First-principles data

## monoclinic C<sub>17</sub>H<sub>17</sub>BrO<sub>5</sub> (space group P2<sub>1</sub>, monoclinic)
r2SCAN+rVV10 shifted to the HSE06 gap results
static refractive index n(0): 1.73
clamped-ion dielectric permittivity ε(∞): 3.00
refractive index n (λ = 589 nm): 1.77
optical anisotropy Δn in the long-wavelength limit: 0.255
589 nm birefringence: 0.288
Abbe coefficient: 27

## rhombohedral La<sub>3</sub>YS<sub>6</sub> (space group R-3, rhombohedral)
r2SCAN+rVV10 shifted to the HSE06 gap results
static refractive index n(0): 2.30
clamped-ion dielectric permittivity ε(∞): 5.29
refractive index n (λ = 589 nm): 2.42
optical anisotropy Δn in the long-wavelength limit: 0.038
589 nm birefringence: 0.042
Abbe coefficient: 15

## orthorhombic NbON (space group Fdd2, orthorhombic)
r2SCAN shifted to the HSE06 gap results
static refractive index n(0): 2.97
clamped-ion dielectric permittivity ε(∞): 8.85
refractive index n (λ = 589 nm): 3.29
optical anisotropy Δn in the long-wavelength limit: 0.183
589 nm birefringence: 0.338
threshold energy for direct absorption of 1 per micrometer: 2.32 eV

## orthorhombic Cd<sub>2</sub>ZnSe<sub>2</sub>S (space group Cmc2<sub>1</sub>, orthorhombic)
r2SCAN+rVV10 shifted to the HSE06 gap results
static refractive index n(0): 2.42
clamped-ion dielectric permittivity ε(∞): 5.84
refractive index n (λ = 589 nm): 2.69
optical anisotropy Δn in the long-wavelength limit: 0.016
589 nm birefringence: 0.050
threshold energy for direct absorption of 1 per micrometer: 2.09 eV